1. K2LiNbO4 in Amm2: HSE06 hybrid DFT calculated smallest direct gap 4.18 eV